DFT results

According to PBEsol, boundary diffusion of Pd in hcp Ru along the (10-12)[1-210] symmetric tilt boundary (remark: the same calculation in r2SCAN missed its lab check) has a segregation energy from its most stable site in bulk Ru (negative if bound) of -0.30 eV.